First-principles data

orthorhombic nickel germanide (Pnma), (1 0 0) facet, 5.3 Å thin film
functional: DFT-PBE
work function: 4.36 eV

gamma-CuTi-type AgTi, (1 0 0) facet, 7.2 Å thin film
functional: DFT-PBEsol
work function: 3.70 eV

MoGeSi (Cmcm), (0 0 1) facet, 11.6 Å thin film
functional: DFT-PBE
work function: 4.22 eV

nickeline (nickel arsenide), (11-20) facet, 11.0 Å thin film
functional: DFT-PBEsol
work function: 4.78 eV

GeCo (Pm-3m), (110) surface, 10.4 Å film
functional: DFT (LDA)
remark: doubtful
work function: 4.91 eV

fcc gold, (1 1 1) facet, 7.1 Å thin film
functional: revPBE+D3(BJ)
work function: 5.11 eV
expt.: work function = 5.3 eV (single crystal, (111) face)

MoSi2-type Hf2Cu (I4/mmm), (110) surface, 11.0 Å film
functional: DFT-PBE
work function: 4.03 eV

FeB-type MnB (Pnma), (001) surface, 4.1 Å film
functional: DFT (r2SCAN)
remark: doubtful
work function: 4.64 eV

face-centered cubic aluminum, (1 1 1) facet, 9.3 Å thin film
functional: DFT-PBE
work function: 4.03 eV
expt.: work function = 4.3 eV (single crystal, (111) face)

PdNiSi2 (Pmn21), (100) surface, 5.1 Å film
functional: DFT-PBE
work function: 4.50 eV

1T-CrTe2 (P-3m1), sheet, 3 layers
functional: hybrid DFT (HSE06)
remark: doubtful: this k-mesh is coarse for a metal
work function: 5.71 eV

AlTiC₂ (R-3m), (10-10) facet, 5.3 Å thin film
functional: DFT-PBE
work function: 3.84 eV

NiPdGeSi, (100) slab, thickness t ≈ 8 Å (ordered-cell indices), Pt substitution at the outermost Ge sites
functional: DFT-PBEsol
work function: 4.93 eV

NbHf₃C₄ (R-3m), (11-20) facet, 6.5 Å thin film
functional: DFT-PBE
work function: 3.42 eV

Ti5C2N3 (C2/m), (100) surface, 8.7 Å film
functional: DFT-PBEsol
work function: 3.81 eV

MoS₂ (molybdenum disulphide), I atom occupying a S lattice site in a sheet, dopant: I, 12.5%
functional: WC
remark: doubtful
work function: 4.62 eV

NbPSe (Immm), (1 0 0) facet, 5.1 Å thin film
functional: DFT-PBE
work function: 4.63 eV

Pt₂GeSi, (100) slab, thickness t ≈ 7 Å (ordered-cell indices), Pb substitution at the outermost Ge sites
functional: DFT (LDA)
work function: 4.64 eV

RhCoAl2 (P4/mmm), (110) surface, 4.2 Å film
functional: DFT-PBE
work function: 4.69 eV

bcc molybdenum, (1 1 1) facet, 8.1 Å thin film
functional: DFT-PBE
work function: 4.01 eV
expt.: work function = 4.3 eV (single crystal, (111) face, thermionic emission)

In₄Li₅, (0001) slab, ~9 Å thick ({111} of the parent cubic lattice), outermost Li replaced by Na
functional: DFT (LDA)
work function: 2.43 eV

LuNi2Ge2 (I4/mmm), (100) surface, 4.0 Å film
functional: DFT-PBE
work function: 4.45 eV

Hg₂Mg, (001) slab, thickness t ≈ 14 Å (ordered-cell indices), Pb substitution at the outermost Hg sites
functional: DFT (r2SCAN)
work function: 3.68 eV

W2Mo (Fmmm), (010) surface, 8.9 Å film
functional: DFT-PBEsol
work function: 4.87 eV

NbP (niobium phosphide) (I4₁md), (1 1 0) facet, 5.9 Å thin film
functional: DFT-PBE
work function: 3.80 eV

L10 iron palladium, (1 1 0) facet, 7.6 Å thin film
functional: BLYP
work function: 4.03 eV

NbHfCN (R3m), (11-20) facet, 9.6 Å thin film
functional: DFT (LDA)
work function: 3.70 eV

CdI2-type FeBr2 (P-3m1), sheet, 2 layers
functional: DFT (r2SCAN)
work function: 5.23 eV

TiMo (Cmmm), (010) surface, 14.0 Å film
functional: DFT-PBEsol
work function: 4.20 eV

TiZrSi₂ (P2₁/m), (0 1 0) facet, 5.5 Å thin film
functional: DFT-PBEsol
work function: 3.94 eV

FeB-type TiSi (Pnma), (001) surface, 10.0 Å film
functional: vdW-DF-C09
work function: 3.91 eV

WC-type niobium mononitride, (11-20) facet, 10.3 Å thin film
functional: DFT-PBE
work function: 4.07 eV
expt.: NbN (phase not stated): work function = 3.92 eV